Simulation summary

Hg2CdTeSe2 (Cmc21)
functional: r2SCAN+rVV10
cell volume per atom: 31 Å3/atom

Mg1 S7 Y4 (Cm)
functional: r2SCAN+rVV10
cell volume per atom: 22 Å3/atom